Computed values

With r2SCAN, we obtain for HfPdZn11 (C2/m) an elastic constant C46 of 1.3 GPa.
Calculations on KCeP4O12 (P21) with r2SCAN+U yield a convex hull distance ΔE_hull of 0.0 meV/atom and a calculated density of 3.26 g/cm3.
With r2SCAN, we obtain for Au6PdSc (C2/m) a shear modulus of 30.0 GPa, an elastic modulus of 84.3 GPa, a Poisson's ratio σ of 0.40, a calculated density of 15.9 g/cm3, a bulk modulus of elasticity of 147 GPa and a Ranganathan–Ostoja-Starzewski anisotropy index of 1.6.
Calculations on TiMgY2N (P4/mmm) with r2SCAN yield an average volume per atom of 20 Å^3/atom.